Q: What does RPBE//rev-vdW-DF2 give for the reaction Si3H8* → SiH3SiHSiH3* + H* on Si-terminated MnP-type RhSi(011) (axes b < a < c) precovered with 4.4 PF3 per nm² (1.58 nm² cell) (remark: it may split as it lands; the reactant is unbound in this method, so this means little)?
A: The activation barrier from the adsorbed reactant is 1.70 eV.

Task: estimate the RPBE//rev-vdW-DF2 result for the elementary step H2O* → OH* + H* on the Ru(0001) surface precovered by 3.1 Me-amd nm⁻² (1.59 nm² cell, Me-amd: N,N'-dimethylacetamidinate).
Answer: activation barrier from the adsorbed reactant 0.55 eV and reverse activation barrier from the separately adsorbed products 0.72 eV